crystal  method  remark  hole effective mass (harmonic mean over directions) [m_0]
NaCl-type strontium monoxide  GLLB-SC  doubtful  1.148